r2SCAN + spin-orbit coupling gives Mn4CoIrSi2 in P-4m2 a MCA constant of -2.35 MJ/m³ and a magnetocrystalline anisotropy (MCA) of -0.35 meV per magnetic atom.

r²SCAN predicts that MoRh2Pt in Ama2 has a main component Vzz of the EFG tensor at Pt of 1.20 ×10²¹ V/m² and an EFG asymmetry parameter η at the Pt site of 0.85.